At the r2SCAN+rVV10 level, a neutral Sb atom on Si's site in clean Si(001)-2×1 with −1.5% in-plane biaxial strain (2.29 nm² cell) shows a mean length of the Sb atom's bonds to the host (in the sixth atomic layer) of 2.54 Å and a mean length of the Sb atom's bonds to the host (in the ninth atomic layer) of 2.54 Å.